Computed values

Compound	Symmetry	Case	Method	Remark	Result
nitrogen-on-oxygen substitutional defect in InGaZnO4 (amorphous, 270 K/ps cooling)	-	EF − E_CBM = 0, vs. ½N2 and ½O2	HISS	a learned potential made the glass; not checked against measurements, and a related check on crystals missed	standard deviation over sites of the formation energy (charge +1) 0.53 eV; standard deviation over sites of the formation energy (charge -1) 0.35 eV
reaction Mo(PhEt)2* → Mo(cyclo[C(CHCH3)CHCHCHCHCH])(PhEt)* + H* on Mo(321)	-	PhEt: ethylbenzene	r2SCAN+rVV10//rev-vdW-DF2	this method puts whole depositions too far uphill; close to its periodic image, so may depend on the cell's size	reaction energy (each species adsorbed separately) -0.94 eV
otherwise H-saturated Si(001)(2×1)	-	reaction SnH4(g) → SnH3* + H* (dissociative adsorption) at neighbouring atoms of two dimers in one row (bare Si and bare Si), 2.36 nm² simulation cell	r2SCAN+rVV10	this method missed its lab check on barriers; no saddle was found; the barrier from the intact adsorbed state is unknown	activation barrier (from the start of the path) 0.00 eV
CH2C(CH2)C(CH)CH adsorption on Ru/Si-terminated CsCl-type RuSi(110)	-	-	optB88-vdW//rev-vdW-DF2	the same calculation in rev-vdW-DF2 missed its lab check; the surface itself rearranges	formation energy (against CH4(g) and H2(g)) 6.88 eV
heavily silicon-doped β-Ga2O3 (C2/m) with dopants occupying 8.33% of the gallium sites (3.2×10²¹ atoms/cm³)	-	ordered neutral dopants, site CN = 4 (O neighbors), undoped-host lattice (r2SCAN), w/o SOC	TASK on r2SCAN geometries	the same calculation in HSE06 missed its lab check	theoretical change in the band gap on doping (between the host-like band edges) -0.082 eV
the fcc Cu(111) / hcp Ru(0001) junction	-	the lowest in energy of 3 small samples, listed from the bottom up, matched at 13:12 surface cells, strained by up to 1.4%, each crystal's close-packed rows turned from the last one's by 16°, with about 25% of the atoms exchanged at random between the two interfacial planes	r2SCAN meta-GGA	this method missed its lab check; the mixing is imposed, and needn't be stable	work of adhesion (between the lower Cu and the upper Ru, including the energy of unmixing) 2.92 J/m²
diamond-cubic germanium	-	complex formed by aluminum on a lattice site and carbon on a lattice site, at the measured lattice, charge -1, atom: C with 1 Al at 2.06 Å and 3 Ge at 2.08 Å, part of the defect	PBEsol ΔSCF on r2SCAN geometries	such values missed their lab check; one k-point can split like atoms by about 0.3 eV; less sure, as charge may have moved towards the hole	core-level C 1s binding-energy shift (relative to C on Ge's site at charge 0) -0.64 eV
Ru(0001), with a quarter layer of O in hcp hollows (2×2)	-	surface Ru atom (bonded to 9 Ru, and to Si of the adsorbate; 1.2 Å below the adsorbate-free surface's top heavy atom) beside reacted Si(nPr)Cl3 (split into C3H7ClSi (on O and Ru) and 2 × Cl (on Ru)), coverage 0.99 per nm²	r2SCAN ΔSCF on r2SCAN+rVV10 geometries	its lab check passed, but had no case like this; other products may be lower	core-level Ru 3d5/2 binding energy (from the Fermi level, calibrated to one measured line) 279.67 eV; core-level Ru 3d5/2 binding-energy shift (relative to the substrate's own line) -0.32 eV; initial-state part of the Ru 3d5/2 shift (relative to the substrate's own line) -0.40 eV; final-state (screening) part of the Ru 3d5/2 shift (relative to the substrate's own line) 0.08 eV
gas-phase dissociative electron attachment e⁻ + As(SiMe3)Cl2 → AsCl2 + SiMe3⁻	-	-	CCSD(T)//ωB97X-D3(BJ)	not checked against measurements	thermochemical threshold energy at 0 K 1.84 eV
Sr-substituted m-phase ZrO2 (P21/c) with a Sr cation fraction of 3.12% and a compensating O-vacancy fraction of 1.56%	-	in-plane lattice fixed to the polar phase's (001) plane at +2% biaxial strain, most stable orientation of this phase, one Zr31SrO63 special quasirandom structure	r2SCAN meta-GGA	not checked against measurements	energy relative to the polar Pca21 film -66.5 meV per formula unit
single gas-phase pair of neutral O and Lu atoms	-	lowest electronic state found, classical scattering, repulsive part of the potential, Lu projectile on a stationary O target, lab-frame energy	scalar-relativistic r2SCAN	not checked against measurements	nuclear stopping cross section (at 1194 eV) 489 eV Å²; nuclear stopping cross section (at 3581 eV) 928 eV Å²; nuclear stopping cross section (at 11936 eV) 1630 eV Å²; nuclear stopping cross section (at 35808 eV) 2390 eV Å²
Ir	Fm-3m	free-standing 1.73 nm thick (100) film, 9 atomic layers	r2SCAN meta-GGA	-	density of states at the Fermi level 0.868 states/(eV atom)
elementary step Ni(CH2CHCH2)2* → Ni(CH2CHCH2)* + CH2CHCH2* on NiAl(110) with mixed Al/Ni termination	-	-	rev-vdW-DF2	this method missed its lab check	activation barrier from the adsorbed reactant 0.13 eV; energy of the transition state relative to the gas-phase reactant -0.84 eV
B1 titanium carbide	-	helium in an interstitial position, most stable configuration on the diffusion path	r2SCAN meta-GGA	not checked against measurements	lowest principal value of the elastic dipole (positive if it expands the crystal) 8.2 eV; middle principal value of the elastic dipole (positive if it expands the crystal) 10.9 eV; highest principal value of the elastic dipole (positive if it expands the crystal) 10.9 eV
clean copper (111) surface	-	reaction C2H5S* + H2 → EtSH + H* at a full inhibitor layer of ethanethiol (bound by EtSH → C2H5S* + ½ H2; 6.1 per nm²), 1.48 nm² periodic slab model	r2SCAN+rVV10	-	H-S distance at the transition state (a bond that the reaction forms) 1.70 Å; H-H distance at the transition state (a bond that the reaction breaks) 1.06 Å; S-Cu distance at the transition state (a bond that the reaction breaks, shortest of 3) 2.31 Å; S-Cu distance at the transition state (a bond that the reaction breaks, longest of 3) 2.85 Å; lower bound on the transition state's imaginary frequency 974 cm-1; zero-point correction to the transition-state energy (relative to the separated reactants) 0.02 eV
H2S adsorbed on Pt(111), with a quarter layer of O in fcc hollows (2×2)	-	coverage 0.94 per nm², intact	RPBE	not checked against measurements	adsorption energy (negative if bound) -0.46 eV